Calculated properties

Calculations on Pd1 Pt3 (space group Cmmm) with DFT-HSE06 yield a calculated band gap of 0.00 eV.
With DFT-HSE06, we obtain for Al1 Ga3 N2 Sb2 (space group Pmm2) a calculated band gap of 0.00 eV.
With DFT-r2SCAN, we obtain for Ge2 Si1 Sn5 (space group Cmm2) (+3% biaxial strain parallel to (001), zero out-of-plane strain) a lowest optical phonon at the zone centre (negative if imaginary) of 45.47 cm⁻¹.
Calculations on In1 Y10 Zn1 (space group I4/mmm) with HISS yield a calculated band gap of 0.00 eV.
With DFT (LDA), we obtain for In2Ga2SSe3 (space group Pm) (-1% biaxial strain in the (001) plane) a volume of 24.8 Å³ per atom.
With AFQMC, we obtain for C1 Si1 (space group Imm2) a cohesive energy of 5.945 eV/atom. Experiment gives C1 Si1 (β (cubic), F-43m) a cohesive energy of 6.34 eV per atom.
Calculations on Cd1 O5 Zn4 (space group R3m) (+3% biaxial strain parallel to (0001)) with MACE-MPA-0 (machine-learned potential) yield a lowest optical phonon at the zone centre (negative if imaginary) of 42.76 cm⁻¹.
With DFT-r2SCAN, we obtain for Na2 Rh1 (space group Fm3̄m) (under 1 GPa) a lowest optical phonon at the zone centre (negative if imaginary) of 155.6 cm⁻¹.
With MS0, we obtain for Co3 Ge2 Sn1 (space group P6/mmm) a formation energy of -0.28 eV per atom.
Calculations on Al2 Pt1 Ti1 (space group Fm3̄m) with DFT-r2SCAN yield a magnetic moment of 0.56 μB per atom.
With SOGGA, we obtain for BaAuAl6 (space group P4/mmm) a density of states within about 0.2 eV of the Fermi level of 0.257 states/eV per atom.
Calculations on ScGaN2 (space group R-3m) (-1% uniaxial strain along [0001]) with DFT-r2SCAN yield a volume of 10.4 Å³ per atom.